{"formula": "Ta7PbW8", "sg": "C2/m", "case": "close pair", "xc": "r²SCAN", "shortest Pb–Pb distance [Å]": 3.070}
{"formula": "Y7PbN8", "sg": "Fmmm", "case": "close pair", "xc": "r²SCAN", "shortest Pb–Pb distance [Å]": 3.567}
{"formula": "Na₇PbLi₈S₈", "sg": "#8", "case": "intermediate pair", "xc": "HSE", "shortest Pb–Pb distance [Å]": 3.053}